amorphous ternary oxide containing indium and gallium in a mole ratio of 3 to 1, In atom (bonded to 5 O; 2.74 Å from the defect) at an O vacancy holding one H (charge +1; as H on metal; the missing O was bonded to 3 In and 1 Ga; nearest metals In at 2.0 Å, In at 2.4 Å, Ga at 2.5 Å, In at 2.6 Å and In at 2.8 Å); r2SCAN meta-GGA (remark: not checked against measurements; a learned potential made the glass; includes a lasting rearrangement of the glass; without the cell's charged background, about 0.2 eV higher per unit of positive charge; with the core hole its sign may differ); ΔEB(In 1s, initial state) with respect to the pristine-film In average 0.34 eV; initial-state ΔBE(In 1s) vs. the same atom without the defect 0.02 eV
Si(100)-(2×1), with one F on each dimer atom, one impact of a neutral 5 eV H atom, incident along the normal, aimed at a point 0.1 Å from the highest Si atom, on a line that passes 0.59 Å from F 1.5 Å above the top and 0.10 Å from Si at the top, slab at 0 K, at the moment of the greatest force on the projectile; r²SCAN molecular dynamics (remark: one trajectory, not a mean); projectile force F_proj 16.1 eV/Å; distance r from the incident particle to the nearest Si atom 1.13 Å; depth of the incident particle beneath the highest host atom (negative when above) -0.80 Å
a-InGaZnO (In:Ga:Zn = 1:4:1), O atom (bonded to 2 In and 1 Ga; 3.45 Å from the defect) at an O vacancy (charge +2; the missing O was bonded to 3 Ga; nearest metals Ga at 1.7 Å, Ga at 2.3 Å, Ga at 2.3 Å, Ga at 3.4 Å and Ga at 3.6 Å); LAK on r²SCAN geometries (remark: such values missed their lab check; a learned potential made the glass; the sign means little, as η is near 1); ¹⁷O C_Q 4.12 MHz
transition state for MoO2Br2 + Si(NH2)4 → MoO2(NH2)Br + SiBr(NH2)3 in the gas phase, singlet path; second reactant: a molecular model of an amino group; surface modeled: silicon nitride; ωB97X-V (remark: another of the model's groups binds in the highest saddle, which may lie too low); magnitude of the imaginary wavenumber 57 1/cm; length of the extra molybdenum-nitrogen bond connecting the two reaction partners 2.33 Å; Mo-N Mayer bond order (extra bond between the reactants) 0.42; net Hirshfeld charge on the first reactant moiety -0.19 e
the reaction Ir(C2H4)2(Cp)* → Ir(cyclo[CCHCHCHCH])(C2H4)2* + H* on Ir(211) precovered with 7.7 O per nm², 1.82 nm² cell; RPBE//rev-vdW-DF2 (remark: it binds differently on the clean surface); change in apparent activation energy relative to the clean surface, both measured from the gas phase 2.03 eV
clean W(110), surface W atom (bonded to 10 W, and to F of the adsorbate; 0.1 Å above the adsorbate-free surface's top heavy atom; one of 7 alike) beside the adsorbed product of the step WF5* → WF4* + F* (earlier: WF6 dissociates at its bond to F), coverage 0.88 per nm²; PBEsol ΔSCF on r²SCAN+rVV10 geometries (remark: its lab check passed, but had no case like this; the product may have lower forms); W 4f7/2 core-level binding energy (CLBE, Fermi-level reference, aligned to one measured peak) 31.45 eV; W 4f7/2 relative binding energy (substrate line set to zero) 0.06 eV
hydroxylated α-Al2O3(0001) surface with 15.3 bridging OH groups per nm², surface O atom (bonded to H and 2 Al, and to Ga of the adsorbate; donating 2 H bonds to O; level with the adsorbate-free surface's top heavy atom; one of 3 alike) beside the adsorbed product of the step O-H* + Ga2Cl6 → O-Ga2Cl5* + HCl, coverage 0.73 per nm²; PBEsol ΔSCF on r²SCAN+rVV10 geometries (remark: its lab check passed, but had no case like this; the product may have lower forms); O 1s core-level binding energy (CLBE, from the surface's pre-adsorption vacuum level, aligned to one measured peak) 536.17 eV; O 1s relative binding energy (substrate line set to zero) 1.83 eV
Na-for-Ru substitution in amorphous Ru70Ta30, mean over sites; r2SCAN meta-GGA (remark: a learned potential made the glass); Bader effective charge of Na, positive for electron loss 0.72 e; Bader atomic volume of Na 6.5 Å³; Na magnetic moment 0 Bohr magnetons; shortest Na–X distance (X = any atom) 2.57 Å
HF2⁻-induced splitting of the Ge–N bond in the oxidized germanium nitride surface model GeF3-NHGe(OH)3 under aqueous conditions, 3 further explicit waters, etchant at 1 mol/L, associative path; PBE0-D3(BJ)/SMD//B3LYP-D4 (remark: this method missed its lab check; the change with temperature is unreliable); log₁₀(k_TST/s⁻¹) per bond (80 °C, [etchant] = 1 M) 5.8
Pca2_1 HfO2 (111) slab in vacuum (6 cation layers), polar axis c, with 1 × (OH⁻ added on the positive face and H⁺ added on the negative face), doped with 2 N for O and 1 O vacancy per 45 Å² cell, dopants in the middle layers; r²SCAN+rVV10 (remark: not checked against measurements; the doped film is only metastable; sensitive to the arrangement of H; the k-mesh can miss a band edge); ionization potential (IP) on the positive-polarization side 6.52 eV; ionisation energy at the polarisation's negative face 5.86 eV; electron affinity (positive polarization face) 2.35 eV; χ (P⁻ surface) 1.69 eV; theoretical band-gap energy (counting any surface states) 4.17 eV
ZnO (zinc(II) oxide), Ir_Zn, in its lowest form at each charge; r2SCAN meta-GGA (remark: not checked against measurements); lowest of the three principal elastic dipole components, charge +2, Fermi level pinned to the VBM (positive = lattice dilation) 7.3 eV; elastic dipole P_mid (intermediate eigenvalue, positive for outward expansion of the crystal), charge +2, EF = VBM 10.2 eV; elastic dipole tensor, max. principal value (q = +2, EF at VBM, > 0 for expansion) 15.9 eV
interstitial H near the interface of orthorhombic Hf0.5Zr0.5O2(100) on amorphous Al2O3, 0.9 Å into the orthorhombic Hf0.5Zr0.5O2 from interface 2, bonded to 1 O at charge +1, bonded to 1 Al + 1 Hf + 1 Zr at charge -1, Fermi level at the VBM of orthorhombic Hf0.5Zr0.5O2, against H2 molecules; r2SCAN meta-GGA (remark: one site in one model; the H stays a proton, with its electrons on the stack's own atoms; not checked against measurements); formation energy of the defect with charge q = 0 2.30 eV